Si, complex of substitutional B and a Fe interstitial defect (B_Si–Fe_i), charge 0, C3v symmetry, local vibrational mode: the highest of 2 found about its light atoms by RPBE at r2SCAN's lattice (remark: further local modes may be missing) -> ω_harm (64-site cell, 1 k-point) 639 cm^-1
zincblende SiGe, C interstitial defect (C_i), an ordered alloy, charge -1, Cs symmetry, local vibrational mode: the 3rd highest of 3, mostly of atoms other than the defect's C by RPBE at r2SCAN's lattice -> ω_harm (64-site cell, 1 k-point) 480 cm^-1
alpha-cristobalite SiO2 (101) surface carrying 4.9 × 10¹⁴ single silanols/cm², band of the Si-O stretch of OH bonded to Si (mixed with the motion of the slab's own bonds; the lower in wavenumber of 2 such; one mode per cell) at the reacting site after the step O-H* + Hf(MeCp)2Me(OMe) → O-Hf(MeCp)2(OMe)* + CH4, 1.6 nm² cell by GGA-PBEsol (remark: such values missed their lab check in r2SCAN+rVV10; the product may have lower forms) -> harmonic vibrational frequency 922 cm^-1
wurtzite ZnO (space group P63mc), F on O's site next to N on O's site, charge 0, Cs symmetry, local vibrational mode: the highest of 4, mainly a stretch of Zn-N by r²SCAN (remark: its lab check passed, but had no case like this) -> harmonic frequency 690 cm^-1, ω_harm (72-site cell, 1 k-point) 688 cm^-1, localised-mode wavenumber in the harmonic approximation for ¹⁵N rather than ¹⁴N on the defect's N site 670 cm^-1